DFT results

| Crystal | Space group | Case | Functional | Remark | Surface energy [J/m²] |
|---|---|---|---|---|---|
| Hf6Rh7As3Te4 | R3 | (10-10) surface | r2SCAN meta-GGA | may be polar | 1.45 |
| monoclinic BiSc<sub>3</sub>(BO<sub>3</sub>)<sub>4</sub> | C2/c | (11-2) surface plane | r2SCAN meta-GGA | - | 1.02 |
| orthorhombic BiAlO<sub>3</sub> | Pmc2<sub>1</sub> | (012) surface plane | r2SCAN meta-GGA | - | 1.02 |
| trigonal KSr<sub>2</sub>NClF | P3m1 | (0001) surface plane | r2SCAN meta-GGA | may be polar | 0.57 |
| tetragonal Mg<sub>2</sub>TiSnAs<sub>4</sub> | I-42m | (101) surface plane | r2SCAN+rVV10 | - | 0.85 |
| Ni3IrAs3Se5 | P1 | (010) surface | r2SCAN meta-GGA | - | 0.60 |
| CsY3Te4 | R3m | (0001) surface | r2SCAN+rVV10 | - | 0.45 |
| hexagonal SrY<sub>4</sub>Si<sub>3</sub>O<sub>13</sub> | P6<sub>3</sub> | (0001) surface plane | r2SCAN meta-GGA | - | 1.07 |
| orthorhombic Zr<sub>3</sub>Ta<sub>2</sub>Ga<sub>3</sub>C | Cmcm | (111) surface plane | r2SCAN meta-GGA | - | 1.94 |
| tetragonal Zn<sub>2</sub>AlPN<sub>4</sub> | I-4 | (123) surface plane | r2SCAN meta-GGA | may be polar | 2.72 |
| orthorhombic PdPt<sub>2</sub>Cu | Cmmm | (010) surface plane | r2SCAN meta-GGA | - | 1.92 |
| Li2MoTe2 | R-3c | (01-12) surface | r2SCAN+rVV10 | perhaps lowered by a distortion | 0.31 |
| tetragonal PtTiS<sub>4</sub> | P4<sub>1</sub>22 | (110) surface plane | r2SCAN+rVV10 | - | 0.73 |
| rhombohedral LaZr<sub>3</sub>C<sub>2</sub>N<sub>2</sub> | R-3m | (01-18) surface plane | r2SCAN meta-GGA | - | 1.27 |
| monoclinic Co<sub>2</sub>OsGe<sub>2</sub>As<sub>4</sub> | P2<sub>1</sub>/c | (100) surface plane, spin-restricted | r2SCAN meta-GGA | - | 1.23 |
| orthorhombic CsCuHfTe<sub>3</sub> | Cmcm | (010) surface plane | r2SCAN meta-GGA | - | 0.23 |
| tetragonal Sc<sub>4</sub>Ag<sub>3</sub>Zn<sub>3</sub> | P4/mmm | (105) surface plane | r2SCAN meta-GGA | - | 1.32 |
| La2Pt2O7 | Fd-3m | (111) surface | r2SCAN meta-GGA | may be polar | 1.31 |
| tetragonal KSr<sub>4</sub>GaAs<sub>2</sub>Te<sub>3</sub> | P4<sub>2</sub>/m | (001) surface plane | r2SCAN+rVV10 | may be polar | 0.54 |
| PtCu | P-6m2 | (20-21) surface | DFT (PBEsol) | - | 1.97 |
| tetragonal Ba<sub>3</sub>PbO<sub>5</sub> | P4/ncc | (100) surface plane | r2SCAN+rVV10 | - | 0.76 |
| La16YIr15O48 | P-1 | (100) surface | r2SCAN meta-GGA | - | 1.49 |
| tetragonal Cu<sub>2</sub>RhSiS<sub>4</sub> | I-42m | (111) surface plane | r2SCAN meta-GGA | - | 0.35 |
| monoclinic HgCd<sub>3</sub>Ta<sub>4</sub>O<sub>14</sub> | C2/m | (40-1) surface plane | r2SCAN meta-GGA | - | 1.12 |
| tetragonal CsAuI3 perovskite | I4/mmm | (100) surface | r2SCAN+rVV10 | - | 0.21 |
| monoclinic CaMg<sub>2</sub>Zn<sub>12</sub>GeF<sub>32</sub> | C2 | (011) surface plane | r2SCAN+rVV10 | - | 0.71 |
| monoclinic Sr<sub>2</sub>HfTiO<sub>6</sub> | Pc | (011) surface plane | r2SCAN meta-GGA | - | 1.30 |
| hexagonal MgZrRh<sub>2</sub> | P6<sub>3</sub>/mmc | (10-13) surface plane | r2SCAN meta-GGA | perhaps lowered by a distortion | 1.58 |
| spinel ZnGa<sub>2</sub>O<sub>4</sub> | - | (311) surface plane | r2SCAN meta-GGA | may be polar | 1.56 |
| cubic Ti<sub>6</sub>Fe<sub>7</sub>Al<sub>16</sub> | Fm-3m | (111) surface plane | r2SCAN meta-GGA | - | 1.94 |
| AgTiO2F | Ima2 | (011) surface | r2SCAN meta-GGA | may be polar | 0.78 |
| monoclinic Ni<sub>2</sub>GaSi | P2<sub>1</sub>/m | (011) surface plane, spin-restricted | DFT (PBEsol) | - | 1.64 |